* rhombohedral Y2OsIr3 (R-3m): r²SCAN net moment 0.00 μB per atom
* monoclinic CrSi2O7 (C2): r²SCAN net moment 0.00 μB per atom
* tetragonal Rb2Ba3Cr3Re2O20 (I-4): r²SCAN net moment 0.00 μB per atom
* tetragonal CuB2O4 (I-4): r2SCAN+U net moment 0.00 μB per atom
* tetragonal Sc8V7O28(NO4) (I-42m): HSE net moment 0.00 μB per atom
* monoclinic Y2Te3 (C2/m): r2SCAN+rVV10 net moment 0.00 μB per atom
* NaVN2 (R3): r²SCAN net moment 0.00 μB per atom
* LuCuS2 (C2/m): r2SCAN+rVV10 net moment 0.00 μB per atom
* trigonal Cu2TiTeS2 (P-3m1): r²SCAN (remark: the magnetic order is undecided) net moment 0.13 μB per atom
* tetragonal Mg6Hf9N16 (I-42m): HSE net moment 0.00 μB per atom
* tetragonal K2MgIr8Al5Ge2 (I4/mmm): r2SCAN+rVV10 net moment 0.00 μB per atom
* Y7Ga16Pb (P6/mmm): r²SCAN net moment 0.00 μB per atom
* orthorhombic FeIrTa2O8 (Cmm2): r2SCAN+U (remark: the magnetic order is undecided) net moment 0.08 μB per atom
* monoclinic Zr2N2Te (C2/c): r²SCAN net moment 0.00 μB per atom
* monoclinic Mg5Zn21Ga2Se28 (Cm): r2SCANh net moment 0.00 μB per atom
* Hf3ZrSi2 (Cmmm): r²SCAN net moment 0.00 μB per atom
* defect chalcopyrite ZnGa2S4: r²SCAN net moment 0.00 μB per atom
* Ca3Ta2O8 (P-1): HSE net moment 0.00 μB per atom
* C40 CrSi2 (P6222): r²SCAN net moment 0.00 μB per atom
* AuP5O13 (Pc): r2SCAN+rVV10 net moment 0.00 μB per atom
* monoclinic GaNbSi22O48 (C2): r2SCAN+rVV10 net moment 0.00 μB per atom
* orthorhombic CuMg4O5 (Pnnm): r2SCAN+U net moment 0.00 μB per atom
* triclinic MnTi3O6 (P1): r2SCAN+U (remark: the magnetic order is undecided) net moment 0.30 μB per atom
* monoclinic LiRuO3 (C2/c): r²SCAN net moment 0.00 μB per atom